{"compound": "amorphous InGaZnO4 with a low mass density of 5.53 g cm⁻³", "system": "O atom (bonded to 2 In and 2 Zn at 1.98 to 2.20 Å), sample 7, generated by quenching, no defect introduced", "method": "HSE06 on r2SCAN geometries", "remark": "such values missed their lab check; a learned potential made the glass", "nuclear quadrupole coupling constant C_Q of ¹⁷O [MHz]": 1.25}